[MACE-MPA-0 (machine-learned potential)] Sr2Y2O4IBr (P4mm), 2 + 2 superlattice: formation energy from the elements = -2.93 eV atom⁻¹
[DFT-r2SCAN] Nb4Pt (R-3m): formation energy from the elements = -0.23 eV atom⁻¹
[MACE-MPA-0 (machine-learned potential)] Au6BaCaGa2 (#99), m/n superlattice, m = 1, n = 1: formation energy from the elements = -0.53 eV atom⁻¹
[optPBE-vdW] Ir3Ni3Zr2 (#47) (remark: doubtful: it includes the strain energy of another functional's geometry): formation energy from the elements = -0.61 eV atom⁻¹
[optB88-vdW] K6OSSe (#156), m/n superlattice, m = 1, n = 1 (remark: doubtful: it includes the strain energy of another functional's geometry): formation energy from the elements = -1.37 eV atom⁻¹
[DFT-PBEsol] Au4BiIn4Sb (#164), m/n superlattice, m = 2, n = 2: formation energy from the elements = -0.11 eV atom⁻¹
[PET-OMat-S (machine-learned potential)] Al8CoFe2Mn (#123), m/n superlattice, m = 2, n = 2: formation energy from the elements = -0.35 eV atom⁻¹
[DFT-r2SCAN] Li2ReS3 (#167): formation energy from the elements = -0.86 eV atom⁻¹
[PET-OMAD-S (machine-learned potential)] Mo3Si2V3 (#155), m/n superlattice, m = 1, n = 1: formation energy from the elements = -0.51 eV atom⁻¹
[MS0] Y3ZrIr4 (P4/mmm) (remark: doubtful: it includes the strain energy of another functional's geometry): formation energy from the elements = -0.76 eV atom⁻¹
[DFT-r2SCAN] LuNb2O8Y (#2), m/n superlattice, m = 2, n = 2: formation energy from the elements = -3.50 eV atom⁻¹
[DFT-PBEsol] AlNb6Sb (#200), m/n superlattice, m = 1, n = 1: formation energy from the elements = -0.25 eV atom⁻¹
[OFR2] TiPtPdAu (I-4m2) (remark: doubtful: it includes the strain energy of another functional's geometry): formation energy from the elements = -0.67 eV atom⁻¹
[TM] MoNi (#51) (remark: doubtful: it includes the strain energy of another functional's geometry): formation energy from the elements = -0.01 eV atom⁻¹
[DFT-PBEsol] Ag2Pt (#164): formation energy from the elements = -0.04 eV atom⁻¹
[DFT-PBEsol] Co3Cu2Ni3 (#25), m/n superlattice, m = 1, n = 1: formation energy from the elements = 0.08 eV atom⁻¹
[DFT-PBEsol] In2Te (#12): formation energy from the elements = -0.16 eV atom⁻¹ [experiment: In2Te (orthorhombic, Pnnm): formation enthalpy -79.9 kJ/mol (298 K)]
[DFT (LDA)] Sr2CuBi (Fm-3m) (remark: doubtful: it includes the strain energy of another functional's geometry): formation energy from the elements = -0.45 eV atom⁻¹
[SevenNet-0 (machine-learned potential)] Ta3Ti3WIr5 (Cmmm), 2 + 2 superlattice (remark: doubtful: it relaxed to a cell whose proportions differ from the given one's by over 8%): formation energy from the elements = -0.64 eV atom⁻¹
[DFT-PBEsol] GaInTaZr (#99): formation energy from the elements = -0.23 eV atom⁻¹
[DFT-PBEsol] AlB2-type B2Hf: formation energy from the elements = -1.08 eV atom⁻¹ [experiment: formation enthalpy -80 kcal/mol (298 K)]
[TM] CoNiPt2Ru2V2 (#47), m/n superlattice, m = 2, n = 2 (remark: doubtful: it includes the strain energy of another functional's geometry): formation energy from the elements = -0.30 eV atom⁻¹
[PET-MAD-S 1.6 (machine-learned potential)] Au2Li (#227): formation energy from the elements = -0.34 eV atom⁻¹
[rev-vdW-DF2] SrNi2Ge (R-3m) (remark: doubtful: it includes the strain energy of another functional's geometry): formation energy from the elements = -0.43 eV atom⁻¹
[LAK] FeIrLa2Pd2Sb4 (#99), m/n superlattice, m = 1, n = 1 (remark: doubtful: it includes the strain energy of another functional's geometry): formation energy from the elements = -0.63 eV atom⁻¹
[optB88-vdW] LuY (#164), m/n superlattice, m = 4, n = 4 (remark: doubtful: it includes the strain energy of another functional's geometry): formation energy from the elements = 0.01 eV atom⁻¹
[MACE-MPA-0 (machine-learned potential)] BaMg2O8Sr (#5), m/n superlattice, m = 1, n = 1: formation energy from the elements = -1.76 eV atom⁻¹
[PET-OMat-S (machine-learned potential)] rock-salt TiN (Fm-3m): formation energy from the elements = -1.78 eV atom⁻¹ [experiment: formation enthalpy -334 kJ/mol, or -1.73 eV/atom]
[DFT-PBEsol] Y2AuMg (Fm-3m): formation energy from the elements = -0.42 eV atom⁻¹
[DFT-PBEsol] AgCaCuSb2Sr3 (#6), m/n superlattice, m = 2, n = 2: formation energy from the elements = -0.61 eV atom⁻¹
[SevenNet-l3i5 (machine-learned potential)] NbTaTl2Zn4 (#123), m/n superlattice, m = 1, n = 1: formation energy from the elements = 0.17 eV atom⁻¹
[DFT-PBEsol] Al4Co2Ni3Pt3 (#7), m/n superlattice, m = 2, n = 2: formation energy from the elements = -0.47 eV atom⁻¹